Calculated properties

formula & symmetry & functional & elastic constant (C11) [GPa] & elastic constant (C12) [GPa] & elastic constant (C13) [GPa] & elastic constant (C22) [GPa] & elastic constant (C23) [GPa] & elastic constant (C33) [GPa] \\
\hline
BiMg2O4 & C2/m & r²SCAN & 153 & 78.8 & 82.2 & 213 & 94.3 & 186 \\